Simulation summary

r2SCAN+rVV10 with HSE06 band edges run on film of SrMg2As2(0001) on CeO2(111) finished: valence band lineup (SrMg2As2 measured from CeO2) = 2.65 eV, conduction band lineup (SrMg2As2 measured from CeO2) = 1.03 eV
r2SCAN+rVV10 with HSE06 band edges run on film of KCl(100) on ZrCoBi(100) finished: valence band lineup (KCl measured from ZrCoBi) = -5.15 eV, conduction band lineup (KCl measured from ZrCoBi) = 0.149 eV
r2SCAN+rVV10 with HSE06 band edges run on film of ZnGa2O4(100) on ZnRh2O4(100) finished: valence band lineup (ZnGa2O4 measured from ZnRh2O4) = -1.95 eV, conduction band lineup (ZnGa2O4 measured from ZnRh2O4) = -0.466 eV
r2SCAN+rVV10 with HSE06 band edges run on film of CaSO4(100) on BaZnOS(110) finished: valence band lineup (CaSO4 measured from BaZnOS) = -3.25 eV, conduction band lineup (CaSO4 measured from BaZnOS) = 1.59 eV
r2SCAN+rVV10 with HSE06 band edges run on film of LaOF(001) on InP(100), fit 4 finished: valence band lineup (LaOF measured from InP) = -2.70 eV, conduction band lineup (LaOF measured from InP) = 2.32 eV
r2SCAN+rVV10 with HSE06 band edges run on film of V2MoO8(010) on hexagonal MoS2(0001) finished: valence band lineup (V2MoO8 measured from MoS2) = -1.93 eV, conduction band lineup (V2MoO8 measured from MoS2) = -1.43 eV
r2SCAN+rVV10 with HSE06 band edges run on Fm-3m BaF2(110) on Fm-3m RbH(100) finished: valence band lineup (BaF2 measured from RbH) = -4.43 eV, conduction band lineup (BaF2 measured from RbH) = 0.500 eV
r2SCAN+rVV10 with HSE06 band edges run on P31c Si3N4(10-10) on F-43m SiGe(110) finished: valence band lineup (Si3N4 measured from SiGe) = -2.16 eV, conduction band lineup (Si3N4 measured from SiGe) = 2.97 eV
r2SCAN+rVV10 with HSE06 band edges run on Fm-3m BaSe(100) on Pn-3m SiC2N4(100) finished: valence band lineup (BaSe measured from SiC2N4) = 1.18 eV, conduction band lineup (BaSe measured from SiC2N4) = -1.72 eV
r2SCAN+rVV10 with HSE06 band edges run on film of Ar(110) on Bi2SiO5(100) finished: valence band lineup (Ar measured from Bi2SiO5) = -2.87 eV, conduction band lineup (Ar measured from Bi2SiO5) = 3.80 eV
r2SCAN+rVV10 with HSE06 band edges run on Pnma NaMgF3(001) on P21/c La2Si2O7(011) finished: valence band lineup (NaMgF3 measured from La2Si2O7) = -2.45 eV, conduction band lineup (NaMgF3 measured from La2Si2O7) = 0.212 eV
r2SCAN+rVV10 with HSE06 band edges run on film of perovskite CaSnO3(100) on LaRhO3(100) finished: valence band lineup (CaSnO3 measured from LaRhO3) = -1.85 eV, conduction band lineup (CaSnO3 measured from LaRhO3) = 0.210 eV